- underdense amorphous InGaZnO$_4$ of density 4.75 g/cm³, O atom (bonded to 1 Ga and 2 Zn at 1.79 to 1.92 Å), undefected host, quenched structure no. 4: r2SCAN (remark: such values missed their lab check; a learned potential made the glass) ¹⁷O C_Q -4.74 MHz, electric field gradient asymmetry parameter 0.79